First-principles data

formula	symmetry	case	theory	remark	surface energy per unit area [J m⁻²]
(100)-oriented ordered Ga0.2Al0.8P0.2As0.8 surface	Imm2	6.0 Å thick film	HSE	-	0.87
BaAgSbSe3	P21/m	(001) surface, 9.0 Å film	HSE	doubtful: it includes the strain energy of another functional's geometry	0.26
AgZn2Ga	P4/mmm	(110) surface, 7.2 Å film	HISS	doubtful: it includes the strain energy of another functional's geometry	0.45
WNi2Cu	P4/mmm	(110) surface, 7.5 Å film	HSE	doubtful: it includes the strain energy of another functional's geometry	2.46